Task: estimate the transition-state theory on r2SCAN+rVV10 result for the reaction [C2H5O]* + HfCl4 → Cl* + [C2H5O]HfCl3 at a full inhibitor layer of ethanol (bound by EtOH → C2H5O* + ½ H2; 5.9 per nm²), less one molecule per cell, on bare Mo(110) (1.54 nm² cell, gas at 10 Pa) (remark: not checked against measurements; the reference layer relaxed to a lower form; with estimated vibrations).
Answer: E_a for desorption of the gaseous product (Arrhenius, 250 °C) 1.31 eV, lg(A/s⁻¹), desorption of the gaseous product, T = 250 °C 18.9 and base-10 logarithm of the product desorption rate constant in s⁻¹ at 250 °C 6.3

Task: estimate the transition-state theory on HSE06-D3(BJ)//r2SCAN+rVV10 result for the reaction C3H7Cl2Si* + H2O → C3H8Cl2OSi + H* at a full inhibitor layer of trichloro(propyl)silane (bound by Si(nPr)Cl3 + H* → SiC3H7Cl2* + HCl; 2.6 per nm²) on NH2/NH-terminated amorphous Si3N4 (4.3 NH2/nm², 4.3 NH/nm²) (surface cell area 1.16 nm², p = 10 Pa) (remark: r2SCAN+rVV10 missed its lab check on layers' densities and losses; its edge-sharing tetrahedra may be unusually reactive; one patch of a glass that a learned potential made; the slab has a lower form).
Answer: E_a for desorption of the gaseous product (Arrhenius, 250 °C) 0.75 eV and base-10 logarithm of the product desorption rate constant in s⁻¹ at 250 °C 10.7

Task: estimate the transition-state theory on ωB97M-V//r2SCAN+rVV10 result for the reaction O-H* + HfCl4 → O-HfCl3* + HCl on non-crystalline Al2O3 with 7.2 surface OH groups per square nanometer (surface cell area 1.11 nm², p = 10 Pa) (remark: not checked against measurements; one patch of a glass that a learned potential made; other bonds change too; the slab has a lower form).
Answer: E_a for desorption of the gaseous product (Arrhenius, 250 °C) 0.18 eV and base-10 logarithm of the product desorption rate constant in s⁻¹ at 250 °C 12.8

Q: What does transition-state theory on rev-vdW-DF2//r2SCAN+rVV10 give for the reaction O-H* + B2H6 → O-BH2* + BH3* + H2 (with further changes of bonds) on non-crystalline SiO2 with 4.1 surface OH groups per square nanometer (surface cell area 1.45 nm², p = 10 Pa) (remark: not checked against measurements; one patch of a glass that a learned potential made; other bonds change too; the slab has a lower form)?
A: The E_a for desorption of the gaseous product (Arrhenius, 250 °C) is 0.04 eV and the base-10 logarithm of the product desorption rate constant in s⁻¹ at 250 °C is 12.0.

Q: What does transition-state theory on optB88-vdW//r2SCAN+rVV10 give for the reaction O-H* + HfCl4 → O-HfCl3* + HCl at a full inhibitor layer of trimethoxy(propyl)silane (bound by Si(nPr)(OMe)3 + H* → SiC5H13O2* + CH4O; 2.0 per nm²), less one molecule per cell, on amorphous TiO2 with 4.1 OH per nm² (1.46 nm² cell, gas at 10 Pa) (remark: not checked against measurements; one patch of a glass that a learned potential made; with estimated vibrations)?
A: The E_a for desorption of the gaseous product (Arrhenius, 250 °C) is 0.54 eV and the base-10 logarithm of the product desorption rate constant in s⁻¹ at 250 °C is 10.6.

Q: What does transition-state theory on optB88-vdW//r2SCAN+rVV10 give for the reaction OH* + BuPO3H2 → O2P(OH)Bu* + H2O (BuPO3H2 = butylphosphonic acid) on non-crystalline HfO2 with 6.7 surface OH groups per square nanometer (surface cell area 1.19 nm², p = 10 Pa) (remark: not checked against measurements; one patch of a glass that a learned potential made; with estimated vibrations)?
A: The E_a for desorption of the gaseous product (Arrhenius, 250 °C) is 0.51 eV and the base-10 logarithm of the product desorption rate constant in s⁻¹ at 250 °C is 12.1.

Q: What does transition-state theory on r2SCAN+rVV10 give for the reaction OH* + aniline → NHPh* + H2O on hydroxylated m-ZrO2(-111) with 4.5 × 10¹⁴ bridging OH/cm² (surface cell area 1.33 nm², p = 10 Pa) (remark: not checked against measurements)?
A: The E_a for desorption of the gaseous product (Arrhenius, 250 °C) is 1.17 eV, the lg(A/s⁻¹), desorption of the gaseous product, T = 250 °C is 16.9 and the base-10 logarithm of the product desorption rate constant in s⁻¹ at 250 °C is 5.5.

Q: What does transition-state theory on r2SCAN+rVV10 give for the reaction [C5H7O2]* + Ru(tmm)(CO)3 → [C5H7O2]Ru(tmm)(CO)2* + CO (Ru(tmm)(CO)3 = tricarbonyl(trimethylenemethane)ruthenium) at a full inhibitor layer of acetylacetone (enol) (bound by Hacac → C5H7O2* + ½ H2; 2.7 per nm²) on pristine W(110) (surface cell area 1.48 nm², p = 10 Pa) (remark: not checked against measurements; with estimated vibrations)?
A: The E_a for desorption of the gaseous product (Arrhenius, 250 °C) is 2.06 eV, the lg(A/s⁻¹), desorption of the gaseous product, T = 250 °C is 17.2 and the base-10 logarithm of the product desorption rate constant in s⁻¹ at 250 °C is -2.6.

Task: estimate the transition-state theory on r2SCAN+rVV10 result for the reaction Ru(dmbd)(CO)3 → Ru(dmbd)(CO)2* + CO (Ru(dmbd)(CO)3 = tricarbonyl(2,3-dimethylbutadiene)ruthenium) on AlN(0001), with NH2 on three in four of the top Al atoms and NH3 on the rest (1.00 nm² cell, gas at 10 Pa) (remark: not checked against measurements; the polar slab has an unscreened field).
Answer: E_a for desorption of the gaseous product (Arrhenius, 250 °C) 0.13 eV, lg(A/s⁻¹), desorption of the gaseous product, T = 250 °C 13.7 and base-10 logarithm of the product desorption rate constant in s⁻¹ at 250 °C 12.5

Q: What does transition-state theory on r2SCAN+rVV10 give for the reaction O-H* + MoCl5 → O-MoCl4* + HCl at a full inhibitor layer of bis(dimethylamino)dimethylsilane (bound by SiMe2(NMe2)2 + H* → SiC4H12N* + C2H7N; 1.4 per nm²) on Cu2O(100) with a bridging OH density of 5.6 nm⁻², as a model of the native oxide on Cu (surface cell area 1.43 nm², p = 10 Pa) (remark: not checked against measurements; with estimated vibrations)?
A: The E_a for desorption of the gaseous product (Arrhenius, 400 °C) is 0.41 eV, the lg(A/s⁻¹), desorption of the gaseous product, T = 400 °C is 15.5 and the base-10 logarithm of the product desorption rate constant in s⁻¹ at 400 °C is 12.4.

Q: What does transition-state theory on rev-vdW-DF2//r2SCAN+rVV10 give for the reaction O-H* + Ru(EtCp)2 → O-Ru(EtCp)* + EtCpH (Ru(EtCp)2 = bis(ethylcyclopentadienyl)ruthenium) on a-WO3 with 4.1 OH/nm² (W native oxide model) (surface cell area 1.46 nm², p = 10 Pa) (remark: not checked against measurements; one patch of a glass that a learned potential made)?
A: The E_a for desorption of the gaseous product (Arrhenius, 250 °C) is 1.06 eV and the base-10 logarithm of the product desorption rate constant in s⁻¹ at 250 °C is 9.4.

Q: What does transition-state theory on rev-vdW-DF2//r2SCAN+rVV10 give for the reaction O-H* + Hf(NMe2)4 → O-Hf(NMe2)3* + HNMe2 (Hf(NMe2)4 = tetrakis(dimethylamido)hafnium) at a full inhibitor layer of butanethiol (bound by BuSH + OH* → C4H9S* + H2O; 4.1 per nm²), less one molecule per cell, on amorphous MoO3 with 4.1 OH per nm² (a model of molybdenum's native oxide) (1.46 nm² cell, gas at 10 Pa) (remark: not checked against measurements; an upper limit; one patch of a glass that a learned potential made; with estimated vibrations)?
A: The E_a for desorption of the gaseous product (Arrhenius, 250 °C) is 0.98 eV, the base-10 logarithm of the product desorption rate constant in s⁻¹ at 250 °C is 9.4 and the log10 of the reaction probability per impingement at T = 250 °C is 0.0.